Within DFT (r2SCAN), orthorhombic WMo in Pmm2 (ε_[010] = -2.4%, uniaxial) is found to have a DOS near EF (about ±0.2 eV) of 0.483 states/eV per atom.
tetragonal GeBiInTe4 in I-4m2 was studied in WC, where its DOS near EF (about ±0.2 eV) equals 0.373 states/eV per atom.